Simulation summary

* Hf-Fe-Pt compound Hf3FePt12 in P4/mmm: DFT-r2SCAN lattice constant a 3.984 Å, lattice constant c 15.88 Å
* RbLi2F3 in Immm, (100) surface, 3.8 Å film: r2SCAN+SOC electron affinity 0.60 eV
* cesium thallium arsenide (Cs2TlAs) in Amm2: DFT-PBEsol shear modulus (Hill average) 4.54 GPa, Young's modulus (Hill average) 12.30 GPa, Poisson's ratio (Hill average) 0.355, longitudinal speed of sound in a polycrystal 1.944 km/s, transverse speed of sound in a polycrystal 0.922 km/s
* Sc-Ni-Ga compound Sc3Ni2Ga in P4/mmm: DFT-HSE06 density of states within about 0.2 eV of the Fermi level 0.451 states/eV per atom
* Sr7In3O2 in P2/m, Sn substituting for In (next to 2 In and 10 Sr), 1 in 6: DFT-HSE06 density of states within about 0.4 eV of the Fermi level 0.235 states/eV per atom
* Ag-Al compound AgAl6 in R-3m, neutral Al monovacancy (V_Al) (site 3 of 3), 28-atom simulation cell, Ag-rich chemical potentials: PET-MAD-S 1.6 (machine-learned potential) formation energy 0.73 eV
* CdZn7S7Se in P3m1, neutral interstitial O atom (O_i), 48-atom supercell: DFT-PBEsol calculated widest gap near the Fermi level 0.660 eV, calculated gap between filled and empty levels 0.660 eV
* Ir-Rh-Co compound Ir8Rh2Co in C2/m, (100) surface plane, film 13.2 angstroms in thickness: DFT-HSE06 calculated band gap 0.00 eV
* silver rhodium bromide (Ag2RhBr6) in P-31m: HSE06+D3(BJ) (remark: doubtful: it includes the strain energy of another functional's geometry) formation energy -0.57 eV per atom
* cesium thallium vanadium selenide (Cs2TlVSe4) in I-42m, (001) surface plane, film 11.5 angstroms in thickness: DFT-HSE06 ionization potential 5.23 eV
* ZrNbCGe(11-20) surface in P-3m1, film 8.1 angstroms in thickness: r2SCAN+rVV10 work function 3.65 eV
* Mg2ScZrAu2Ag2 in P-4m2, Na substituting for Zr, 1 in 4: AM05 (remark: doubtful: it includes the strain energy of another functional's geometry) substitution energy 0.95 eV